Ti2CsAs2H (P4/mmm) | PBEsol | mean atomic volume: 21 A^3/atom
WPb2O5 (C2/c) | r²SCAN | m_h* along the heaviest direction: 2.34 mₑ | energy separation to the next band at the valence band maximum: 0.23 eV | minimum energy separation to the next conduction band for states near the CBM: 0.12 eV | smallest separation ΔE_min to the next band for near-edge hole states: 0.00 eV
PtMgTe (F-43m) | r²SCAN | r2SCAN resistivity of a square wire of width 8 nm at 300 K: 105.9 μΩ·cm
glaserite-type thallium molybdate | HSE06 | theoretical smallest direct band-gap energy E_g,dir: 4.25 eV
AlTcW2Si5 (I4mm) | LDA | TDDFT absorption depth at 30.4 nm: 29.6 nm | TDDFT absorption depth at 58.4 nm: 14.7 nm | reflectivity at 30.4 nm (TDDFT): 0.19 % | reflectivity at 58.4 nm (TDDFT): 39.6 %
Bi2IrCoZr2 (I-42d) | r2SCAN+rVV10 | net spin moment: 0.0 Bohr magnetons per atom
In13N3 (P3m1) | r2SCAN+rVV10 | theoretical density: 7.15 g/cm3 | cohesive energy: 3.06 eV/atom | total DOS at the Fermi energy: 0.251 per eV per atom
TlCuO (Cmcm) | r2SCAN, averaged at 300 K | average effective mass of holes: 1.498 mₑ
TaSbO4 (Pna21) | r²SCAN | bulk modulus B_0: 81 GPa
SnCl3 (P31c) | r2SCAN+rVV10 | highest Γ-point phonon frequency without LO–TO splitting: 328 1/cm | Raman scattering efficiency of the strongest peak in the 150–450 cm⁻¹ range: 255.1 10⁻⁹ per cm and steradian | total Raman scattering efficiency in the 150–450 cm⁻¹ range (excluding LO modes): 683.7 10⁻⁹ per cm and steradian | area of the strongest Raman peak at 150–450 cm⁻¹ normalized to the total area above 50 cm⁻¹ (LO phonons omitted): 23 %
WI2F6 (C2/m) | optB86b-vdW | theoretical density: 4.34 g/cm3 | formation energy with respect to competing phases: 42 meV/atom
AuNaTe (Cmme) | r²SCAN | theoretical smallest direct band-gap energy E_g,dir: 2.31 eV